Calculated properties

Crystal & Symmetry & System & Functional & Result \\
\hline
TaCo$_2$P$_2$ & P$\bar{3}$m1, No. 164 & using the ZrCo$_2$P$_2$ cell parameters & vdW-DF3-opt2 & density of states N(E) averaged over approximately E$_F$ ± 0.2 eV 0.581 states/eV per atom \\
NiAs-type niobium monosulfide & - & [1$\bar{1}$00] axis strained by +2%, remaining dimensions unchanged & r2SCAN+SOC & density of states N(E) averaged over approximately E$_F$ ± 0.2 eV 0.655 states/eV per atom; ⟨v$_F$⟩ 5.299 10⁵ m/s; strain energy 4.728 meV atom⁻¹; stress along the uniaxial loading direction (positive for tension) 4.971 GPa \\
Ca2Co3Au & R-3m & +2% biaxial strain in the (10-10) plane & r2SCAN+rVV10 & density of states N(E) averaged over approximately E$_F$ ± 0.2 eV 0.587 states/eV per atom; near-E$_F$ spin polarization -57.41 %; max. atomic spin moment m$_s$ 1.718 μ_B \\
MgSc$_4$Zr & P4/mmm, No. 123 & - & PBEsol+SOC & density of states N(E) averaged over approximately E$_F$ ± 0.2 eV 1.550 states/eV per atom \\